DFT results

Task: estimate the HSE06 ΔSCF result for a Si atom (bonded to 1 O at 1.67 Å, 1 Si at 2.38 Å and 1 Ge at 2.43 Å; 1.4 Å from the defect's centre; 0.6 Å into the Si0.5Ge0.5 from the interface) at an O vacancy (charge 0; 0.2 Å into the Si0.5Ge0.5 from the interface) in a stack of SiO2 on strained Si0.5Ge0.5(001) lattice-matched in plane to Si (remark: atoms' shifts narrowly missed their lab check; one small model of the interface; the alloy is an ordered stand-in; the frozen core made Si's shifts 12% too large in test molecules).
Answer: ΔBE (Si 2p, same atom, with defect minus without) -0.66 eV

Task: estimate the HSE06 on r2SCAN geometries result for an O atom (bonded to 1 Ga and 3 Zn; 3.64 Å from the defect) at interstitial H (charge +1; as a hydroxyl; nearest metals Zn at 2.4 Å, Ga at 2.5 Å, Zn at 2.6 Å, Ga at 2.6 Å and Zn at 2.8 Å) in a-GaZnO (Ga:Zn = 1:5) (remark: such values missed their lab check; a learned potential made the glass).
Answer: ¹⁷O NMR quadrupolar coupling parameter C_Q 3.86 MHz

Q: What does PBEsol ΔSCF on HSE06 geometries give for an N atom (bonded to 1 H at 1.03 Å and 3 Si at 1.83 to 1.90 Å; bonded to the added H; 0.8 Å into the 4H-SiC from the interface) at interstitial H (charge +1; at the interface) in a stack of N-incorporated SiO2 on 4H-SiC(11-20) (remark: atoms' shifts narrowly missed their lab check; one small model of the interface)?
A: The ΔBE (N 1s, same atom, with defect minus without) is 2.69 eV, the initial-state term of ΔE_B(N 1s) relative to the same atom in the defect-free model is 2.47 eV and the final-state contribution to the N 1s core-level shift relative to the same atom without the defect is 0.22 eV.

Task: estimate the r2SCAN+rVV10 result for SiF4 adsorbed on the clean Cu(100) surface (associative (non-dissociative) adsorption at 0.99 nm⁻²) (remark: this method missed its lab check).
Answer: E_slab+ads − E_slab − E_ads,free -0.30 eV